Calculated properties

HfO₂ (hafnium(IV) oxide) (Pca2₁), substitutional Mg impurity at the Hf site neighboring a missing O atom, charge -1, spin 1/2, on the O site with 3 Hf at a mean 2.10 Å, about C1 symmetry, nucleus: Hf with 6 O at 2.02 to 2.20 Å, with the most spin by HSE06 hybrid DFT (remark: hardly checked against measurements for such a metal; the electron may be partly the host's own; the orbital term is left out, and may be large; the isotropic part lacks core polarization) => isotropic ¹⁷⁷Hf hyperfine coupling a 166 MHz, axial ¹⁷⁷Hf hyperfine coupling b (A∥ = a + 2b) 9.75 MHz